First-principles data

With SCAN, we obtain for Sc<sub>2</sub>MoAl<sub>2</sub>Ga intermetallic (#12) (remark: doubtful: it includes the strain energy of another functional's geometry) an energy of mixing from Sc2MoAl3 and Sc2MoGa3 in the R-3m structure of -16.09 meV/atom. Calculations on Sc<sub>2</sub>MoAlGa<sub>2</sub> intermetallic (#12) with optB86b-vdW (remark: doubtful: it includes the strain energy of another functional's geometry) yield an energy of mixing from Sc2MoAl3 and Sc2MoGa3 in the R-3m structure of -6.998 meV/atom.